Calculated properties

zincblende SnGe | GFN1-xTB (tight binding) | mixing energy relative to Ge and Sn in the Fd-3m structure -189.8 meV/atom